DFT results

We ran r²SCAN on Ba5Zn4 (C2/m) and found that its bare plasma frequency ωpl is 0.80 eV, its rms electron group velocity at EF is 1.69 ×10⁵ m/s, its resistivity–mean free path product (ρλ) is 139 ×10⁻¹⁶ Ω m², its minimum plasma frequency is 0.78 eV, its max. plasma freq. is 0.81 eV and its ρ0λ along the best axis is 134 ×10⁻¹⁶ Ω m².

We ran r2SCAN+rVV10 on Ba2Cu2Si (R-3m) and found that its bare plasma frequency ωpl is 3.12 eV, its rms electron group velocity at EF is 6.36 ×10⁵ m/s, its resistivity–mean free path product (ρλ) is 34.7 ×10⁻¹⁶ Ω m², its minimum plasma frequency is 1.80 eV, its max. plasma freq. is 3.60 eV and its ρ0λ along the best axis is 27.0 ×10⁻¹⁶ Ω m².

We ran r2SCAN+rVV10 on Ba4PtCuZn2 (Amm2) and found that its bare plasma frequency ωpl is 1.98 eV, its rms electron group velocity at EF is 2.64 ×10⁵ m/s, its resistivity–mean free path product (ρλ) is 37.9 ×10⁻¹⁶ Ω m², its minimum plasma frequency is 1.37 eV, its max. plasma freq. is 2.33 eV and its ρ0λ along the best axis is 29.1 ×10⁻¹⁶ Ω m².

We ran r²SCAN on Ti2Pd3Al (P2/m) and found that its bare plasma frequency ωpl is 3.75 eV, its rms electron group velocity at EF is 4.10 ×10⁵ m/s, its resistivity–mean free path product (ρλ) is 15.7 ×10⁻¹⁶ Ω m², its minimum plasma frequency is 2.23 eV, its max. plasma freq. is 4.77 eV and its ρ0λ along the best axis is 11.3 ×10⁻¹⁶ Ω m².

We ran r²SCAN on Ba3Sr2Pt (Immm) and found that its bare plasma frequency ωpl is 1.49 eV, its rms electron group velocity at EF is 2.52 ×10⁵ m/s, its resistivity–mean free path product (ρλ) is 63.1 ×10⁻¹⁶ Ω m², its minimum plasma frequency is 1.31 eV, its max. plasma freq. is 1.59 eV and its ρ0λ along the best axis is 56.3 ×10⁻¹⁶ Ω m².

When CaLa2C (P-3m1) is calculated with r²SCAN, the bare plasma frequency ωpl is 2.60 eV, the rms electron group velocity at EF is 3.47 ×10⁵ m/s, the resistivity–mean free path product (ρλ) is 26.0 ×10⁻¹⁶ Ω m², the minimum plasma frequency is 2.25 eV, the max. plasma freq. is 2.76 eV and the ρ0λ along the best axis is 23.4 ×10⁻¹⁶ Ω m².

When CsHgN (C2/m) is calculated with r2SCAN+rVV10, the bare plasma frequency ωpl is 2.69 eV, the rms electron group velocity at EF is 4.03 ×10⁵ m/s, the resistivity–mean free path product (ρλ) is 33.1 ×10⁻¹⁶ Ω m², the minimum plasma frequency is 0.56 eV, the max. plasma freq. is 3.33 eV and the ρ0λ along the best axis is 22.5 ×10⁻¹⁶ Ω m².

When Zr5C4 (R-3m) is calculated with r²SCAN, the bare plasma frequency ωpl is 2.58 eV, the rms electron group velocity at EF is 3.89 ×10⁵ m/s, the resistivity–mean free path product (ρλ) is 30.8 ×10⁻¹⁶ Ω m², the minimum plasma frequency is 1.32 eV, the max. plasma freq. is 3.02 eV and the ρ0λ along the best axis is 23.0 ×10⁻¹⁶ Ω m².

We ran r²SCAN on U2N2Te (I4/mmm) and found that its bare plasma frequency ωpl is 0.90 eV, its rms electron group velocity at EF is 1.27 ×10⁵ m/s, its resistivity–mean free path product (ρλ) is 87.6 ×10⁻¹⁶ Ω m², its minimum plasma frequency is 0.59 eV, its max. plasma freq. is 1.02 eV and its ρ0λ along the best axis is 70.5 ×10⁻¹⁶ Ω m².

We ran r²SCAN on Tb2Co7B3 (P6/mmm) and found that its bare plasma frequency ωpl is 2.11 eV, its rms electron group velocity at EF is 2.27 ×10⁵ m/s, its resistivity–mean free path product (ρλ) is 28.6 ×10⁻¹⁶ Ω m², its minimum plasma frequency is 1.84 eV, its max. plasma freq. is 2.57 eV and its ρ0λ along the best axis is 24.7 ×10⁻¹⁶ Ω m².

When LaY2Mg2 (Cmcm) is calculated with r²SCAN, the bare plasma frequency ωpl is 1.85 eV, the rms electron group velocity at EF is 2.05 ×10⁵ m/s, the resistivity–mean free path product (ρλ) is 32.6 ×10⁻¹⁶ Ω m², the minimum plasma frequency is 0.97 eV, the max. plasma freq. is 2.43 eV and the ρ0λ along the best axis is 19.6 ×10⁻¹⁶ Ω m².

We ran r²SCAN on Sc3RhN (Cmcm) and found that its bare plasma frequency ωpl is 1.32 eV, its rms electron group velocity at EF is 1.89 ×10⁵ m/s, its resistivity–mean free path product (ρλ) is 63.4 ×10⁻¹⁶ Ω m², its minimum plasma frequency is 1.18 eV, its max. plasma freq. is 1.51 eV and its ρ0λ along the best axis is 60.1 ×10⁻¹⁶ Ω m².